compound & case & theory & remark & E$_{B}$(Hf 4f7/2) − E$_{B}$(substrate Hf 4f7/2) [eV] \\
\hline
HfO$_{2}$ (amorphous, 6.7 surface OH per nm²) & surface Hf atom (bonded to 6 O, and to O of the adsorbate; 2.3 Å below the adsorbate-free surface's top heavy atom; one of 2 alike) beside intact adsorbed acetone, adsorption density 0.84 nm⁻² & HSE06 ΔSCF on r2SCAN+rVV10 geometries & its lab check passed, but had no case like this; one small patch, and a learned potential made the glass; a bond of the surface opens; less sure for a transition metal in a compound & 0.43 \\